First-principles data

Formula	Symmetry	Functional	Result
GaCrMoC	#186	r²SCAN	4d orbital population per Mo atom (occupied states) 5.1; barycentre of the filled part of the Mo 4d band referenced to the Fermi energy -3.26 eV; 3d orbital population per Cr atom (occupied states) 5.0; barycentre of the filled part of the Cr 3d band referenced to the Fermi energy -2.43 eV; 4s orbital population per Ga atom (occupied states) 1.1; barycentre of the filled part of the Ga 4s band referenced to the Fermi energy -6.47 eV
UIClF	#160	r2SCAN+rVV10	mn* parallel to the (001) plane 1.5 m0; electron effective mass along the c axis 7.5 m0